DFT results

## 4H-silicon carbide, silicon-site aluminum, 4H polytype, charge 0, spin 1/2, on the hexagonal site of Si, about C1 symmetry, nucleus: C with 4 Si at 1.89 to 1.90 Å, 6.07 Å from the atom with the most spin
DD-PBE0 on HSE06 geometries results
remark: the cell is far too small for this state; sensitive to the k-mesh; rough, as it's sensitive to the k-mesh
A_iso(¹³C): 2.91 MHz
¹³C anisotropic hyperfine parameter b (A∥ = a + 2b): 4.86 MHz

## diamond (carbon), vacancy–vacancy complex (V_C–V_C), charge +1, spin 1/2, about Cs symmetry, nucleus: C with 4 C at 1.54 to 1.56 Å, 2.43 Å from the atom with the most spin, mean of 2 alike, the higher in isotropic coupling's size of 2 such
r2SCAN on HSE06 geometries results
remark: may be spin-contaminated; in a test radical the isotropic part was over 25% off the all-electron value
A_iso(¹³C): 23.1 MHz
¹³C anisotropic hyperfine parameter b (A∥ = a + 2b): 3.00 MHz